Formula  Symmetry  Theory  Result
RbAg3S2  P-3m1  r²SCAN+rVV10  density 4.88 g/cm³; energy above competing phases 31 meV/atom; cohesive energy 3.21 eV/atom
YIr₅  No. 191  DFT (r2SCAN)  net moment 0.00 μB per atom
NdZrAs  P4/nmm  r²SCAN+rVV10  density 7.24 g/cm³; energy above competing phases 44 meV/atom; states at Fermi level 0.54 per eV per atom
TlCaScF₆  No. 216  r²SCAN0  calculated band gap 7.80 eV